| Crystal | Space group | Case | Method | Remark | Formation energy [eV] |
|---|---|---|---|---|---|
| cubic Cs3AlF6 | - | point defect V_Al^0, 40-atom simulation cell, with respect to the elemental phases | PET-OMat-S (machine-learned potential) | - | 16.33 |
| Ge3Sn3N8 | C2 | neutral H interstitial, 28-atom cell, from the pure elements | r2SCAN | doubtful: it includes the strain energy of another functional's geometry | 0.76 |
| HfZrTiN3 | P3m1 | point defect V_Zr^0, 24-atom simulation cell, with respect to the elemental phases | r2SCAN | - | 2.35 |
| wurtzite MgTe | - | point defect V_Mg^0, 36-atom supercell, Te-rich conditions | PBE+D3(BJ) | doubtful: it includes the strain energy of another functional's geometry | 2.60 |